According to vdW-DF2, the (010) surface of Ba2CN2I2 in C2/m (7.1 Å film) has an ionisation energy of 5.19 eV.

At the HSEsol level, the (110) facet of MgPb$_{4}$Se$_{5}$ in C2/m (12.0 Å film) shows an ionisation energy of 5.09 eV.